Simulation summary

crystal	symmetry	system	theory	remark	result
monoclinic Tl6Cd2BiSb	Pm, #6	-	r2SCAN meta-GGA	doubtful: the cell and its end members may not have kept one structure	excess enthalpy over a mechanical mixture of P21/m Tl3CdBi and P21/m Tl3CdSb 1.040 meV per atom
monoclinic Fe2AlCd11	Cm, #8	-	MACE-MPA-0 (machine-learned potential)	-	bulk modulus B0 52 GPa
trigonal Fe7GaAl4	P-3m1, #164	(10-10) slab, 10.5 Å film	DFT (PBEsol)	-	magnetization M 1.13 Bohr magnetons per atom
monoclinic TaW3Se5Te3	Pm, #6	neutral tellurium vacancy (next to 3 W), 24-atom cell, from the pure elements	PET-OMat-S (machine-learned potential)	doubtful: it includes the strain energy of another functional's geometry	defect formation enthalpy ΔHf 2.62 eV
tetragonal SrMg6Sn2	P4/mmm, #123	tin-site bismuth, 1 in 8	r2SCAN meta-GGA	-	substitution energy -0.07 eV
Rb4PtAs2	R-3m	-	DFT (PBEsol)	-	formation energy from the elements -0.33 eV/atom
rhombohedral PtAg2Cu3	R3m, #160	(11-20) slab, 4.1 Å film	r2SCAN meta-GGA	-	average nearest-neighbour interatomic distance 2.520 angstrom; film thickness (nucleus to nucleus) 2.885 angstrom; shortest interatomic contact 2.331 angstrom
tetragonal CaAg2O4	I4_1/a, #88	silver-site palladium, 1 in 8	PBEsol+SOC	-	net μ_spin per cell 0.978 Bohr magnetons; maximum atom-resolved spin moment 0.412 Bohr magnetons; maximum on-site orbital magnetic moment (absolute value) 0.147 Bohr magnetons
SrIrNiSb2	P4/nmm	-	BLYP	doubtful: it includes the strain energy of another functional's geometry	formation energy from the elements -0.47 eV/atom
tetragonal Sc2CoSi2	P4/mbm, #127	-	MACE-MPA-0 (machine-learned potential)	-	atomic volume 15.8 Å3/atom
triclinic Al12GeP7As2Sb2	P1, #1	far pair	DFT (PBEsol)	doubtful: the reference from which the result counts may be unsound	defect–defect interaction energy (negative if attractive) -0.025 eV
orthorhombic Y2Au	Pnma, #62	-	DFT-LDA	-	DOS near EF (about ±0.4 eV) 0.878 states/eV per atom
tetragonal Rh3Ni	I4/mmm, #139	-	DFT (PBEsol)	-	magnetization M 0.17 Bohr magnetons per atom
orthorhombic Sc2In3AlN6	Pmm2, #25	-	HSE06 hybrid DFT	-	theoretical widest band gap in the vicinity of the Fermi level 2.094 eV; theoretical energy of the lowest unoccupied state relative to the highest occupied state 2.094 eV
Mg2AlTaN4	Pmn21	O substituting for N (site 3 of 3), 1 in 16	DFT (PBEsol)	-	net μ_spin per cell 1 Bohr magnetons; maximum atom-resolved spin moment 0.146 Bohr magnetons
rhombohedral Sc4Ag2CuAl	R-3m, #166	-	PET-OMat-S (machine-learned potential)	-	formation energy from the elements -0.32 eV/atom